bare Ni(111) substrate, ordered monolayer of the phosphonic acid C11H23O3P (R-PO(OH)2 → RPO3H* + ½ H2, R = undec-10-enyl), 4.81 molecules/nm², 1 per cell by optB88-vdW on rev-vdW-DF2 geometries (remark: not checked against measurements; uncertain by about 0.2 μB) -> change in the ferromagnetic slab's spin moment on coating 0.2 μB per molecule